formula	space group	case	method	remark	result
MoHCp2Cl adsorbed on Mo(110)	-	-	rev-vdW-DF2	an adsorbate's ring lies on the surface, and has nearly left its metal; some starts fell apart, so it may be short-lived	net Bader charge of the adsorbate -2.55 e; work function change upon adsorption at one adsorbate per 1.75 nm² -0.71 eV; highest adsorbate normal-mode frequency (harmonic approximation) 3095 1/cm
V_O with added N near the a-Al2O3/a-InGaZnO4 interface	-	z = 6.6 Å into amorphous InGaZnO4, with z = 0 at interface 2	r2SCAN	one site in one model; a metastable level in HSE06; the glass itself may hold the carrier; includes a wider rearrangement of the stack; an unsure charge correction; its depth differs with its charge; the same calculation in HSE06 missed its lab check	defect level (+2/+1) above EV of a-InGaZnO4 1.18 eV
wurtzite beryllia	P6_3mc	vacancy–fluorine complex (V_Be–F_O), charge -1, atom: O with 3 Be at 1.54 to 1.55 Å, 1.8 Å from the defect	r2SCAN	-	QTAIM atomic charge of O in the ground state -1.68 e; shift in the QTAIM atomic charge of O from its value in the defect-free crystal 0.04 e
vanadium aluminum carbide	P6_3/mmc	interstitial chlorine atom, most favorable position, Cl surrounded by 3 Al and 2 V atoms, supplied by HCl decomposition with H2 evolution	RPBE on rescaled r²SCAN geometries	not checked against measurements	energy of solution ΔE_sol (ZPE not included) 4.34 eV; heat of solution with the ZPE correction calculated in r2SCAN 4.35 eV
AlH(CH3) on Al/Rh-terminated RhAl(110) with 5.9 preadsorbed Cl atoms/nm²	-	surface cell area 1.01 nm²	rev-vdW-DF2	this method missed its lab check on clean surfaces	formation energy using bulk aluminum and the gas-phase CH4 molecule as references -1.38 eV
reaction of NH2OH with SiH3(GeH3) in water to give GeH2(ONH2)(SiH3) and H2	-	1 molar in pure water, molecules treated as undissociated, explicit solvent omitted	DLPNO-CCSD(T)/CBS//B3LYP-D4 plus ωB97M-V/SMD solvation	checked against only a few measurements	ΔG_rxn at 25 °C 14.9 kJ/mol
Si diffusion along the coincidence interface of Mo(110) with Ta-terminated WC-type TaN(0001)	-	15:14 supercell match, relative rotation 0.4°, with the strain (1.4% and -0.7%) applied to TaN	RPBE	the same calculation in r2SCAN missed its lab check; an idealized interface	Em of the Si–vacancy complex on Mo sites, ∥ [-111] 1.45 eV; Em of the Si–vacancy complex on Mo sites, ∥ [1-12] 1.27 eV; Em of the Si interstitial/interstitialcy along [1-12] 2.29 eV
tetragonal WSi2(110) ∥ 3C-SiC(111) (Si-terminated) coincidence interface with Al on an Si site	-	0.71 nm² of interface per solute atom, surface cell ratio 4:9, relative rotation 0.2°, residual SiC strain -1.7% / -2.5%	r2SCAN	not checked against measurements; an idealized interface, with no sites tried inside the SiC	impurity segregation energy at the most favourable site with respect to a substitutional lattice site in bulk WSi2 (negative = exothermic) 0.12 eV